DFT results

tetragonal Ta3TiVC5(1 1 0) slab (I4mm, tetragonal), film thickness 8.7 Å by r²SCAN+SOC => density of states within about 0.2 eV of the Fermi level 0.375 states/eV per atom
tetragonal NaLi2AgI4(1 0 0) slab (I-42m, tetragonal), film thickness 9.9 Å by r²SCAN => electron affinity 3.12 eV